First-principles data

Within HSE06, the Si-site vacancy in the interface region of SiO2 on a 4H-SiC(1-100) substrate (4H-SiC region, 5.6 Å from interface no. 2, 4 C in the site's first coordination shell) (remark: one site in one model; this method missed its lab check) is found to have a fixed-geometry -1 → -2 level above the valence-band edge of 4H-SiC of 2.85 eV, a Franck-Condon shift in the final state of the -1 → -2 charge transition of 0.37 eV, a fixed-geometry -2 → -1 level above the valence-band edge of 4H-SiC of 2.12 eV, a Franck-Condon shift in the final state of the -2 → -1 charge transition of 0.36 eV and a mass-weighted atomic displacement on charge capture or emission, ΔQ (-1/-2) of 1.0 amu^½ Å.